First-principles data

When Ge₄Te₃Se in P2/c is calculated with r2SCAN+rVV10, the electron density-of-states effective mass is 0.51 mₑ, the conduction-band effective DOS at 300 K is 9.2e+18 cm⁻³, the energy difference between the first and second conduction bands is 0.00 eV, the hole effective mass mh* is 0.083 mₑ, the m*_DOS,h is 0.16 mₑ and the valence band effective density of states Nv at 300 K is 1.6e+18 cm⁻³.
We ran r2SCAN+rVV10 on Rb2NaGaBi2 in Ibam and found that its electron density-of-states effective mass is 0.096 mₑ, its conduction-band effective DOS at 300 K is 7.4e+17 cm⁻³, its energy difference between the first and second conduction bands is 0.20 eV, its hole effective mass mh* is 0.76 mₑ, its m*_DOS,h is 2.1 mₑ and its valence band effective density of states Nv at 300 K is 7.4e+19 cm⁻³.
When Cs₄Rb₃NaCl₈ in R-3m is calculated with r2SCAN+rVV10, the electron density-of-states effective mass is 0.43 mₑ, the conduction-band effective DOS at 300 K is 7.1e+18 cm⁻³, the energy difference between the first and second conduction bands is 0.47 eV, the hole effective mass mh* is 5.6 mₑ, the m*_DOS,h is 13 mₑ and the valence band effective density of states Nv at 300 K is 1.1e+21 cm⁻³.
We ran DFT-r2SCAN on Ba2Zn2O2TeSe in P3m1 and found that its electron density-of-states effective mass is 0.32 mₑ, its conduction-band effective DOS at 300 K is 4.6e+18 cm⁻³, its energy difference between the first and second conduction bands is 1.32 eV, its hole effective mass mh* is 0.73 mₑ, its m*_DOS,h is 2.1 mₑ and its valence band effective density of states Nv at 300 K is 7.8e+19 cm⁻³.
When GaPO₂S₂ in P1 is calculated with DFT-r2SCAN, the electron density-of-states effective mass is 2.0 mₑ, the conduction-band effective DOS at 300 K is 7.3e+19 cm⁻³, the energy difference between the first and second conduction bands is 0.88 eV, the hole effective mass mh* is 1.4 mₑ, the m*_DOS,h is 1.5 mₑ and the valence band effective density of states Nv at 300 K is 4.7e+19 cm⁻³.
When Ag₃SbBr₂Cl₆ in C2/m is calculated with r2SCAN+rVV10, the electron density-of-states effective mass is 2.0 mₑ, the conduction-band effective DOS at 300 K is 7e+19 cm⁻³, the energy difference between the first and second conduction bands is 2.78 eV, the hole effective mass mh* is 1.5 mₑ, the m*_DOS,h is 3.5 mₑ and the valence band effective density of states Nv at 300 K is 1.7e+20 cm⁻³.
When Ag₃UBr₂Cl₆ in C2/m is calculated with r2SCAN+U, the electron density-of-states effective mass is 12 mₑ, the conduction-band effective DOS at 300 K is 1.1e+21 cm⁻³, the CB1–CB2 separation within the CBM spin channel is 0.00 eV, the separation between the spin-up and spin-down conduction band minima is 0.49 eV, the hole effective mass mh* is 2.3 mₑ and the m*_DOS,h is 2.7 mₑ.
When Na₅LiCo₂(CO₃)₂(PO₄)₂ in P1 is calculated with r2SCAN+U, the electron density-of-states effective mass is 24 mₑ, the conduction-band effective DOS at 300 K is 2.9e+21 cm⁻³, the CB1–CB2 separation within the CBM spin channel is 0.20 eV, the m*_DOS,h is 18 mₑ, the valence band effective density of states Nv at 300 K is 1.9e+21 cm⁻³ and the energy separation to the next valence band of the same spin is 0.12 eV.
We ran r2SCAN+rVV10 on SrCa₂Te₃ in Immm and found that its electron density-of-states effective mass is 0.93 mₑ, its conduction-band effective DOS at 300 K is 2.3e+19 cm⁻³, its energy difference between the first and second conduction bands is 0.47 eV, its hole effective mass mh* is 0.61 mₑ, its m*_DOS,h is 0.98 mₑ and its valence band effective density of states Nv at 300 K is 2.4e+19 cm⁻³.
We ran DFT-r2SCAN on CsTlCuF6 in Imma and found that its electron density-of-states effective mass is 1.6 mₑ, its conduction-band effective DOS at 300 K is 4.9e+19 cm⁻³, its CB1–CB2 separation within the CBM spin channel is 0.18 eV, its hole effective mass mh* is 3.2 mₑ, its m*_DOS,h is 4.8 mₑ and its valence band effective density of states Nv at 300 K is 2.7e+20 cm⁻³.
We ran DFT-r2SCAN on K2AgCl2F2 in Cmce and found that its electron density-of-states effective mass is 11 mₑ, its conduction-band effective DOS at 300 K is 9.5e+20 cm⁻³, its CB1–CB2 separation within the CBM spin channel is 0.00 eV, its hole effective mass mh* is 2.0 mₑ, its m*_DOS,h is 2.8 mₑ and its valence band effective density of states Nv at 300 K is 1.2e+20 cm⁻³.
We ran DFT-r2SCAN on Cs₃LaF₆ in C2/m and found that its electron density-of-states effective mass is 0.52 mₑ, its conduction-band effective DOS at 300 K is 9.4e+18 cm⁻³, its energy difference between the first and second conduction bands is 0.88 eV, its hole effective mass mh* is 4.2 mₑ, its m*_DOS,h is 6.7 mₑ and its valence band effective density of states Nv at 300 K is 4.4e+20 cm⁻³.
When Fe₃TiV₂(PO₄)₆ in P1 is calculated with r2SCAN+U, the electron density-of-states effective mass is 11 mₑ, the conduction-band effective DOS at 300 K is 9.6e+20 cm⁻³, the CB1–CB2 separation within the CBM spin channel is 0.69 eV, the separation between the spin-up and spin-down conduction band minima is 0.79 eV, the hole effective mass mh* is 39 mₑ and the m*_DOS,h is 11 mₑ.
When Cs₄AuH₂Cl in P2/m is calculated with r2SCAN+rVV10, the electron density-of-states effective mass is 0.69 mₑ, the conduction-band effective DOS at 300 K is 1.4e+19 cm⁻³, the energy difference between the first and second conduction bands is 0.53 eV, the hole effective mass mh* is 0.74 mₑ, the m*_DOS,h is 0.81 mₑ and the valence band effective density of states Nv at 300 K is 1.8e+19 cm⁻³.
When Fr2ZnF5 in P4/mmm is calculated with DFT-r2SCAN, the electron density-of-states effective mass is 15 mₑ, the conduction-band effective DOS at 300 K is 1.4e+21 cm⁻³, the hole effective mass mh* is 2.7 mₑ, the m*_DOS,h is 11 mₑ, the valence band effective density of states Nv at 300 K is 9.4e+20 cm⁻³ and the energy separation to the next valence band of the same spin is 0.36 eV.
We ran r2SCAN+rVV10 on YAuSnTe3 in P21/m and found that its electron density-of-states effective mass is 0.80 mₑ, its conduction-band effective DOS at 300 K is 1.8e+19 cm⁻³, its energy difference between the first and second conduction bands is 0.44 eV, its hole effective mass mh* is 0.34 mₑ, its m*_DOS,h is 1.3 mₑ and its valence band effective density of states Nv at 300 K is 3.9e+19 cm⁻³.
We ran DFT-r2SCAN on AcNpTiO6 in P312 and found that its electron density-of-states effective mass is 7.6 mₑ, its conduction-band effective DOS at 300 K is 5.3e+20 cm⁻³, its CB1–CB2 separation within the CBM spin channel is 0.10 eV, its separation between the spin-up and spin-down conduction band minima is 0.56 eV, its hole effective mass mh* is 14 mₑ and its m*_DOS,h is 5.4 mₑ.
When C₃H₁₀CaCl₂N₂O₄ in P-1 is calculated with r2SCAN+rVV10, the electron density-of-states effective mass is 7.3 mₑ, the conduction-band effective DOS at 300 K is 4.9e+20 cm⁻³, the energy difference between the first and second conduction bands is 0.04 eV, the hole effective mass mh* is 8.8 mₑ, the m*_DOS,h is 8.8 mₑ and the valence band effective density of states Nv at 300 K is 6.5e+20 cm⁻³.
When W4O4(PO4)5 in Cc is calculated with r2SCAN+U, the electron density-of-states effective mass is 11 mₑ, the conduction-band effective DOS at 300 K is 8.8e+20 cm⁻³, the CB1–CB2 separation within the CBM spin channel is 0.00 eV, the separation between the spin-up and spin-down conduction band minima is 0.02 eV, the hole effective mass mh* is 38 mₑ and the m*_DOS,h is 12 mₑ.
We ran r2SCAN+rVV10 on CsAuS in Cmcm and found that its electron density-of-states effective mass is 0.87 mₑ, its conduction-band effective DOS at 300 K is 2e+19 cm⁻³, its energy difference between the first and second conduction bands is 0.20 eV, its hole effective mass mh* is 1.1 mₑ, its m*_DOS,h is 1.3 mₑ and its valence band effective density of states Nv at 300 K is 3.8e+19 cm⁻³.
When Bi3CrSe6 in P21/m is calculated with r2SCAN+rVV10, the electron density-of-states effective mass is 1.3 mₑ, the conduction-band effective DOS at 300 K is 3.6e+19 cm⁻³, the CB1–CB2 separation within the CBM spin channel is 0.00 eV, the hole effective mass mh* is 1.1 mₑ, the m*_DOS,h is 1.2 mₑ and the valence band effective density of states Nv at 300 K is 3.2e+19 cm⁻³.
We ran r2SCAN+U on TiW₃(PO₄)₆ in P1 and found that its electron density-of-states effective mass is 4.6 mₑ, its conduction-band effective DOS at 300 K is 2.5e+20 cm⁻³, its CB1–CB2 separation within the CBM spin channel is 0.05 eV, its m*_DOS,h is 17 mₑ, its valence band effective density of states Nv at 300 K is 1.7e+21 cm⁻³ and its energy separation to the next valence band of the same spin is 0.03 eV.
We ran r2SCAN+rVV10 on BaCuScTeS₂ in Cmcm and found that its electron density-of-states effective mass is 1.1 mₑ, its conduction-band effective DOS at 300 K is 3e+19 cm⁻³, its energy difference between the first and second conduction bands is 0.25 eV, its hole effective mass mh* is 0.45 mₑ, its m*_DOS,h is 0.83 mₑ and its valence band effective density of states Nv at 300 K is 1.9e+19 cm⁻³.
When PbLu₂Se₄ in Pnma is calculated with r2SCAN+rVV10, the electron density-of-states effective mass is 1.1 mₑ, the conduction-band effective DOS at 300 K is 3e+19 cm⁻³, the energy difference between the first and second conduction bands is 0.00 eV, the hole effective mass mh* is 0.92 mₑ, the m*_DOS,h is 0.98 mₑ and the valence band effective density of states Nv at 300 K is 2.4e+19 cm⁻³.